We ran PBE0-D3(BJ)/SMD//B3LYP-D4 on the cleavage of the Si–C bond in Si(CH2SiH3)F2-CH2SiH3 (model cluster for SiC or SiCO) by aqueous OH⁻ (associative pathway, 3 additional explicit waters, etchant concentration 1 mol/L) (remark: this method missed its lab check; the change with temperature is unreliable) and found that its common logarithm of the transition-state theory (TST) rate per bond per second in 1 molar etchant at 80 °C is -4.0.
When SF4 adsorbed on bare Mo(110) (coverage 0.89 per nm², intact) is calculated with r2SCAN+rVV10 (remark: this method missed its lab check; at best metastable, as a reacted form is lower in r2SCAN+rVV10), the energy of adsorption, negative when adsorption is favorable is -0.40 eV.
We ran r2SCAN on r2SCAN+rVV10 geometries on a surface C atom (bonded to 3 H, and to F of the adsorbate; 2.6 Å below the adsorbate-free surface's top heavy atom) beside reacted F2 (split into F (on Si) and CH3F (with CH3 from the slab, with no bond to the surface)) on am-SiO2 with a surface concentration of 4.1 Si-CH3 moieties per nm² (adsorption density 0.69 nm⁻²) (remark: one small patch, and a learned potential made the glass; other products may be lower) and found that its net Bader charge of the carbon atom in the ground state is 0.52 e and its Bader charge on C in the core-hole state, including the charge of the hole is -0.46 e.
When the He + Cr system (two neutral atoms in free space) (lowest-energy electronic state found) is calculated with scalar-relativistic r2SCAN, the energy of the HOMO with the atoms 0.25 Å apart is -3.36 eV, the energy of the HOMO with the atoms 0.3 Å apart is -3.22 eV, the energy of the HOMO with the atoms 0.35 Å apart is -3.11 eV, the energy of the HOMO with the atoms 0.4 Å apart is -2.98 eV, the energy of the HOMO with the atoms 0.45 Å apart is -5.07 eV and the energy of the HOMO with the atoms 0.5 Å apart is -5.18 eV.
When the point defect Cd_Bi in Aurivillius-phase strontium bismuth tantalum oxide [Cmc2_1] is calculated with DFT (r2SCAN) (remark: this charge state isn't settled), the Bader charge on Cd for defect charge state q = +1 is 1.38 e and the Bader charge on Cd for defect charge state q = -1 is 1.37 e.
When the gas-phase reaction TaEt5 → TaEt4 + Et is calculated with a collision-limit estimate on CCSD(T)//PBE0-D3(BJ) (remark: not checked against measurements), the upper-bound log10 k(p→∞) at 200 °C, with k in s⁻¹ is -3.8, the upper-bound log10 k(p→∞) at 300 °C, with k in s⁻¹ is 0.5 and the upper-bound log10 k(p→∞) at 400 °C, with k in s⁻¹ is 3.5.
When the S + W system (two neutral atoms in free space) (lowest-energy electronic state found) is calculated with scalar-relativistic r2SCAN, the energy of the HOMO with the atoms 1.2 Å apart is -4.00 eV, the energy of the HOMO with the atoms 1.3 Å apart is -4.89 eV, the energy of the HOMO with the atoms 1.4 Å apart is -4.86 eV, the energy of the HOMO with the atoms 1.5 Å apart is -4.72 eV, the energy of the HOMO with the atoms 1.6 Å apart is -4.72 eV and the energy of the HOMO with the atoms 1.8 Å apart is -4.95 eV.
We ran r2SCAN+rVV10 on the reaction Si-C + HF → Si-F + H-C of one molecule with one Si-C bond in hydrogenated amorphous silicon carbonitride (a-SiCN:H, 21 at.% H, Si46N32C26H28 cell) (at one 1.96 Å bond picked for a low transition state, with the attacked Si bonded to 1 N and 3 C, and the leaving C to 4 Si at angles of 85°, 110° and 132° to the bond, in the product) (remark: the glass is a bond-switching model) and found that its Si···C separation of the attacked centre and the leaving atom is 3.10 Å, its Si–F distance (attacked atom to the molecule's F) is 1.67 Å, its distance of the transferred hydrogen atom from the molecule's fluorine atom is 1.68 Å and its C···H distance (leaving atom to transferred atom) is 1.08 Å.
We ran LAK on r2SCAN geometries on an O atom (bonded to 1 In, 1 Ga and 1 Zn; to 1 In, 1 Ga and 2 Zn without the defect; 2.64 Å from the defect) at an O vacancy (charge +2; the missing O was bonded to 2 Ga and 1 Zn; nearest metals Ga at 2.1 Å, Zn at 2.2 Å, Ga at 2.6 Å, Zn at 3.0 Å and In at 3.2 Å) in amorphous InGaZnO4 (remark: such values missed their lab check; a learned potential made the glass) and found that its ¹⁷O quadrupolar coupling constant C_Q is 3.22 MHz.
We ran optB88-vdW//rev-vdW-DF2 on the reaction Ti(CH3)2Cp2* → Ti(CH3)Cp2* + CH3* on Si-terminated C54-TiSi2(111) (remark: the same calculation in rev-vdW-DF2 missed its lab check; the barrier may be too low, as DFT didn't follow the whole path) and found that its Ea from the adsorbed reactant is 0.19 eV and its transition-state energy relative to the gas-phase reactant is -0.62 eV.
We ran PBEsol on r2SCAN geometries on substitutional Ru on the Ti site in amorphous TiN (averaged over the different sites) (remark: not checked against measurements; a learned potential made the glass; only 2 sites gave a value; sites were chosen for an easy hop of the host's atom) and found that its dopant–vacancy pair binding energy, adjacent Ti vacancy, positive if attractive is -0.18 eV.
When wurtzite AlN with 16.7% Ca and 16.7% Ti on the cation sublattice ((0001) layer biaxially strained by 0%, one Al32Ca8Ti8N48 quasirandom cell, no configurational averaging) is calculated with r2SCAN+rVV10 (remark: this method missed its lab check), the electromechanical coupling coefficient k_t² is 7.5 %.
When a Ga vacancy near the interface of Al2O3 on GaN(0001) (0.8 Å into the GaN from interface 1, the Ga face, (0001), of GaN against Al2O3, at a site bonded to 3 N + 1 O) is calculated with hybrid DFT (HSE06) (remark: one site in one model; a metastable level; a broken-symmetry spin state; this method missed its lab check), the vertical transition level relative to the valence band maximum of GaN, q = 0 → -1 is 1.78 eV, the relaxation energy after the vertical transition from charge 0 to -1 is 0.65 eV, the vertical transition level relative to the valence band maximum of GaN, q = -1 → 0 is 0.43 eV, the relaxation energy after the vertical transition from charge -1 to 0 is 0.70 eV and the mass-weighted distortion ΔQ (0/-1) is 2.1 amu^½ Å.
When an interstitial O2 in amorphous InGaZnO_x (In:Ga:Zn = 1:1:2) (site next to a void, relaxing at q = 0 to triplet O2 with no O–metal bonds) is calculated with DFT (r2SCAN) (remark: a learned potential made the glass; not checked against measurements, and a related check on crystals missed; one site in one model), the effective U of the defect is -0.08 eV.
We ran r2SCAN on r2SCAN+rVV10 geometries on a C atom (bonded to H and 2 C) of gaseous trifluoroacetylacetone (enol) (Htfac) (isolated molecular species) and found that its net Bader charge of the carbon atom in the ground state is 0.09 e and its Bader charge on C in the core-hole state, including the charge of the hole is -1.26 e.
When the reaction Hf(MeCp)2Me(OMe) → Hf(MeCp)2(OMe)* + Me* (Hf(MeCp)2Me(OMe) = methoxo(methyl)bis(methylcyclopentadienyl)hafnium) at a full inhibitor layer of butylphosphonic acid (bound by BuPO3H2 → PC4H10O3* + ½ H2; 5.4 per nm²) on clean Cu(111) (cell footprint 1.48 nm²) is calculated with r2SCAN+rVV10 (remark: not checked against measurements; a surface atom is drawn up, over an unknown barrier; from a constrained structure, not a true saddle; the inhibitors move aside, over an unknown barrier; the top may be a constrained point on the way into the layer), the transition-state level, with the zero of energy at the separated reactants is 2.78 eV and the shift of the transition-state energy by the inhibitor, inhibited less uninhibited surface, each at its best site is 3.41 eV.